Simulation summary

Task: estimate the r2SCAN meta-GGA result for substitutional Pt (PtC) in cubic diamond (carbon) (charge +1, 1 unpaired electron) (remark: rough, as its electronic state depends on the k-points).
Answer: Pt displacement from the ideal lattice site 0.10 Å

Q: What does r2SCAN meta-GGA give for Pt on C's site in 4H-SiC (space group P63mc) (4H polytype, quasi-cubic (k) C site, neutral)?
A: The Pt displacement from the ideal lattice site is 0.49 Å.